According to HSE06+D3(BJ), SiSSe [Cmmm] (at 4 GPa) has a calculated smallest direct gap of 2.626 eV. At the LAK level, orthorhombic YAlO<sub>3</sub> (biaxially strained by -1.6% in the (001) plane) shows a calculated smallest direct gap of 6.255 eV.